At the Stillinger-Weber (force field) level, Hg2SeTe [I-42d] shows a volume of 31 Å³ per atom.